Computed values

Ta–O bond scission in TaO(OH)2-OTaO(OH)2, a molecular model of Ta2O5, via acidic hydrolysis with H3O⁺ in water, 1 M etchant, +6 explicit H2O, hydrolytic cleavage | ωB97M-V/SMD//B3LYP-D4 (remark: this method missed its lab check; the metal has fewer neighbors than in many solids, so may react far more easily than its film; the metal may hold too few waters; ωB97M-V's barriers on metals are below measured ones; forms with a further bridge, which can be much lower, were left out) | gas-phase electronic component of the free-energy barrier at 25 °C: 80.7 kJ/mol | implicit-solvent correction to the activation free energy at 25 °C: 22.9 kJ/mol | zero-point vibrational energy (ZPVE) contribution to the Gibbs energy of activation at 25 °C: -1.9 kJ/mol | ΔH_therm contribution to ΔG‡(25 °C): -4.2 kJ/mol | −TΔS contribution to ΔG‡ at 25 °C: 6.7 kJ/mol
isolated slab with 6 metal-atom layers built from bulk ferroelectric Pca21 HfO2 in the (001) orientation, 1×2 slab, polar c axis, OH⁻ and H⁺ adsorbed on the positive and negative faces respectively (2 each), 2 Sc-for-Hf substitution and 1 O vacancy, counts per 52 Å² cell, dopants mid-slab | r2SCAN+rVV10 (remark: not checked against measurements) | solution energy (taking up bixbyite Sc2O3 and giving off monoclinic HfO2): 0.098 eV per Sc